Computed values

At the DFT-r2SCAN level, RaYbF$_{5}$ (space group C2/c) shows a net spin moment of 0.14 Bohr magnetons per atom. At the DFT-r2SCAN level, Y$_{2}$AuAl (space group P4/mmm) shows a reflectance at 450 nm of 49 %, a reflectance at 550 nm of 56 %, a reflectance at 633 nm of 60 % and a reflectance at 650 nm of 60 %. At the r²SCAN+rVV10 level, Ba$_{2}$YInTe$_{5}$ (space group Cmc2$_{1}$) shows an electron effective mass along a of 0.15 m₀, a m$_{e}$*[001] of 0.27 m₀ and an electron effective mass along b of 1.2 m₀. According to DFT-HSE06, PbCu(CO$_{3}$)$_{2}$ (space group P-1) has a max abs(m) in Cu atomic spheres of 0.78 Bohr magnetons. According to DFT-r2SCAN, FePd$_{5}$P (space group P4/mmm) (remark: metallic, and in good metals electrons carry most of the heat) has a B/G of 2.65, a longitudinal speed of sound of 5.26 km s⁻¹, a speed of sound (transverse waves) of 2.63 km s⁻¹, a mean acoustic wave velocity of 2.95 km s⁻¹, a Debye temp. of 359 K and a κ$_{ph}$,min of 0.98 W m⁻¹ K⁻¹. According to r²SCAN+rVV10, Ba$_{2}$AgPuS$_{5}$ (space group Cmc2$_{1}$) has a silver site moment of -0.07 Bohr magnetons and a plutonium site moment of 3.98 Bohr magnetons. According to DFT-r2SCAN, Ca$_{4}$AgInN$_{2}$ (space group Amm2) has a L* value of 70, a CIELAB red-green coordinate a* of 0.00, a color parameter b* of 5 and a chroma (C*$_{ab}$) of 5. According to DFT-r2SCAN, Sr$_{4}$Mg$_{3}$Zn$_{2}$ (space group C2/m) has an average Bader volume of Sr of 28.0 Å3, an average Bader volume of Mg of 31.8 Å3 and an average Bader volume of Zn of 46.6 Å3. According to DFT-HSE06, Na$_{2}$PuSbSe$_{4}$ (space group P2/m) has a calculated electronic band gap of 1.34 eV. At the DFT-r2SCAN level, Sc2GeTe (space group P63/mmc) shows a G of 46.5 GPa, a Young's modulus of 115 GPa, a transverse contraction ratio of 0.24, a theoretical density of 5.14 g cm⁻³, a K of 73.4 GPa and an elastic anisotropy index Aᵁ of 0.18. At the DFT-r2SCAN level, K$_{3}$NpV$_{2}$S$_{6}$ (space group C2/m) shows a net spin moment of 0.67 Bohr magnetons per atom. According to r²SCAN+U+rVV10, Rb4CrBr6 (space group P4/mnc) has a V$_{zz}$(Rb) of -4.29 ×10²¹ V/m², a quadrupole asymmetry parameter for rubidium of 0.21, a magnitude of the Rb quadrupole coupling constant of 13.8 MHz, a frequency of the uppermost Rb NQR line of 6.97 MHz, a V$_{zz}$(Cr) of 7.45 ×10²¹ V/m² and a quadrupole asymmetry parameter for chromium of 0.00. At the DFT-r2SCAN level, SrNiCuGa (space group R3m) shows a hyperbolic bandwidth of 0.29 eV and an interband ε$_{2}$ averaged over 800–2500 nm of 13. At the DFT-r2SCAN level, Zr$_{2}$NiAs (space group P2$_{1}$/m) shows a V$_{zz}$(Ni) of -3.37 ×10²¹ V/m², a quadrupole asymmetry parameter for nickel of 0.29, a magnitude of the Ni quadrupole coupling constant of 13.2 MHz, a frequency of the uppermost Ni NQR line of 6.70 MHz, a V$_{zz}$(As) of -1.70 ×10²¹ V/m² and a quadrupole asymmetry parameter for arsenic of 0.93. At the r²SCAN+U level, Pr2CuO4 (space group Cmce) shows a shortest Cu–O bond length of 1.91 angstrom and a shortest Pr–O bond length of 2.33 angstrom. At the DFT-r2SCAN level, La$_{3}$Pt$_{7}$Au$_{2}$ (space group R-3m) shows a minimum Pt–Pt interatomic distance of 2.72 angstrom, a shortest Pt–Au bond length of 2.79 angstrom, a shortest La–Pt bond length of 3.12 angstrom and a shortest La–Au bond length of 3.19 angstrom.